DFT results

Within r2SCAN-D4//ωB97X-D3(BJ), the gas-phase EI fragmentation CH3CHFCH3 + e⁻ → [CH3CFCH3]⁺ + H + 2e⁻ (parent molecule: 2-fluoropropane) is found to have a thermochemical reaction threshold ΔE(0 K) of 11.00 eV.
aqueous-phase scission of the zirconium–oxygen bond in Zr(OH)$_3$-OZr(OH)$_3$ (a molecular model for ZrO$_2$) by HF (3 further explicit waters, etchant at 1 mol/L, an alternative to the lowest path found, a path on which the metal first binds the new group) was studied in ωB97M-V/SMD//B3LYP-D4 (remark: this method missed its lab check; the metal has fewer neighbors than in many solids, so may react far more easily than its film; the metal may hold too few waters; ωB97M-V's barriers on metals are below measured ones; forms with a further bridge, which can be much lower, were left out), where its activation free energy at 25 °C (largest rise from the reactants or any earlier minimum) equals 55.1 kJ mol⁻¹.
An O atom (bonded to 3 In and 1 Zn at 1.97 to 2.37 Å) in InGaZnO$_4$ in a low-density amorphous state at 4.75 g/cm³ (defect-free, quenched sample 6) was studied in HSE06 on r2SCAN geometries (remark: such values missed their lab check; a learned potential made the glass), where its ¹⁷O quadrupolar coupling constant C_Q equals 3.01 MHz.
Within PBEsol, the band of the bend of GeH bonded to Ge and two Si (2 modes per cell) at the reacting site before the step Si-H* + HfCl4 → Si-HfCl3* + HCl on Si$_{0.5}$Ge$_{0.5}$(100)-(2×1) with the single dangling bond of every dimer atom passivated by H (1.2 nm² cell) (remark: one random arrangement of the alloy) is found to have a harmonic vibrational frequency (intensity-weighted average) of 537 1/cm.
Within PBEsol, a single Ir adatom on two layers of pseudomorphic Cu on Ir(111) (remark: not checked against measurements; the adatom is metastable, as it's lower once it enters or rearranges the surface; it's partly embedded in the top layer; the added element's arrangement is assumed) is found to have a hopping diffusion barrier E$_{hop}$ along the lowest-barrier direction of 0.503 eV and a barrier for replacement of a surface-layer atom by the adatom (exchange process) of 0.035 eV.
the reaction CH3OH* → CH2OH* + H* on Ru(0001) precovered with 1.3 PhEt per nm² (1.59 nm² cell, PhEt: ethylbenzene) was studied in harmonic transition-state theory on rev-vdW-DF2 (remark: this method missed its lab check on clean surfaces' barriers), where its log10 of the forward rate constant in s⁻¹ at 200 °C equals 5.6, its log10 of the forward rate constant in s⁻¹ at 300 °C equals 6.7, its log10 of the forward rate constant in s⁻¹ at 400 °C equals 7.5 and its log10 k$_b$ (s⁻¹ per site, unit coverages) at 300 °C equals 4.1.
The reaction SiCl4(g) → SiCl3* + Cl* (dissociative adsorption) at the two atoms of the upper terrace's last dimer (bare Si and bare Si) on otherwise H-covered Si(001)-2×1 with rebonded SB steps (4.73 nm² cell) was studied in r2SCAN+rVV10, where its ZPE correction to the activation barrier, relative to the adsorbed state equals -0.02 eV, its change in the transition-state energy on including ZPE, versus separated reactants equals -0.01 eV, its ZPE shift of the initial-state adsorption energy (before reaction) equals 0.01 eV and its ZPE contribution to the overall reaction energy, from the separated reactants to the product equals 0.03 eV.
Within r2SCAN on r2SCAN+rVV10 geometries, the reaction Si-OH + H2O → Si-OH + H2O of one molecule with one Si-OH bond in amorphous SiO2 with one OH group to six Si (modelled as Si36O75H6) (at one 1.6 Å bond picked as typical, with the attacked Si bonded to 4 O, and the leaving O to 1 H and 1 Si at an angle of 126° to the bond) (remark: barely checked against measurements; the glass is a bond-switching model; other bonds change too; probably about 0.2 eV too low, to judge by coupled cluster on molecules; includes the molecule's move from another atom, where it may react more easily) is found to have a barrier height from the molecule's lowest-energy configuration adjacent to the bond of 0.83 eV.
Within PBEsol ΔSCF on r2SCAN+rVV10 geometries, a surface Mo atom (bonded to 10 Mo, and to C of the adsorbate; level with the adsorbate-free surface's top heavy atom; one of 4 alike) beside intact adsorbed Ru(EtCp)2 on adsorbate-free Mo (110) facet (coverage 0.89 per nm²) (remark: its lab check passed, but had no case like this; partly dissociated, with a bond stretched by over 18%) is found to have a Mo 3d5/2 BE (vs. E$_F$, one-point calibration to experiment) of 227.74 eV and a ΔBE(Mo 3d5/2) vs. the substrate peak of -0.16 eV.
a T-phase (P4mm) KNbO$_3$ (001) layer between two grounded Ag (001) contacts (17 cation planes thick, ending in KO, fcc Ag strained to fit the film, abrupt single-domain model) was studied in HSE06 band edges on the r2SCAN+rVV10 line-up (remark: this method missed its lab check; sensitive to the k-mesh; carriers spilled into the film in r2SCAN+rVV10, so barriers and fields reflect a pinned band edge, not the interface), where its n-type Schottky barrier with polarisation pointing away from the interface equals 2.30 eV, its electron barrier height for polarization directed toward the interface equals 1.41 eV, its hole barrier Φ$_h$ at the interface with negative bound polarization charge equals 0.61 eV and its hole barrier Φ$_h$ at the interface with positive bound polarization charge equals 1.49 eV.
the gas-phase dissociation ZrCpCl3⁺ → ZrCpCl2⁺ + Cl was studied in ωB97M-V//ωB97X-D3(BJ) (remark: not checked against measurements), where its D(0 K) equals 2.29 eV.
Ge interstitial in hydrogenated amorphous silicon carbonitride (a-SiCN:H, 39 at.% H) (charge +1, Fermi level at mid-gap, mean over cells' lowest sites) was studied in r²SCAN (remark: not checked against measurements; the glass is a bond-switching model), where its E$_{sol}$ (ref. bulk Ge) equals 2.61 eV and its solution energy relative to an isolated Ge atom equals -1.26 eV.